Calculated properties

[DFT-LDA] tetragonal Ga2Al2PN3 in I-42m: density = 4.380 g/cm³, mean distance to the nearest neighbour = 1.981 Å, lattice constant a = 4.679 Å, lattice constant c = 18.45 Å, mean distance from P to its 4 nearest neighbours = 2.218 Å, mean distance from N to its 4 nearest neighbours = 1.961 Å
[GGA-PBEsol] monoclinic Mg6P2SbAs in C2/m: density = 2.874 g/cm³, mean distance to the nearest neighbour = 2.610 Å, lattice constant a = 8.423 Å, lattice constant b = 9.017 Å, lattice constant c = 6.165 Å, β of the conventional cell = 93.48 °